First-principles data

Formula	System	Theory	Result
wurtzite ZnO	point defect Pt<sub>Zn</sub>, charge -1, spin 1/2, about Cs symmetry, nucleus: Zn with 4 O at 1.95 to 2.02 Å, 3.73 Å from the atom with the most spin	HSE06	C<sub>Q</sub>(⁶⁷Zn) 9.88 MHz; EFG asymmetry parameter η 0.44; Voronoi spin population of the atom 0.007 electrons; s-orbital spin population in the atom's PAW sphere 0.002 electrons; N<sub>p</sub>↑ − N<sub>p</sub>↓ in the atom's PAW sphere 0.002 electrons; integrated d spin density inside the atomic PAW sphere 0.002 electrons
sapphire (Al<sub>2</sub>O<sub>3</sub>)	Zn<sub>Al</sub>-Ge<sub>Al</sub> pair, charge +1, spin 1/2, about C1 symmetry, nucleus: Zn with 6 O at 1.92 to 2.18 Å, part of the defect, 2.08 Å from the atom with the most spin	PBEsol on HSE06 geometries	C<sub>Q</sub>(⁶⁷Zn) -29.4 MHz; Voronoi spin population of the atom 0.139 electrons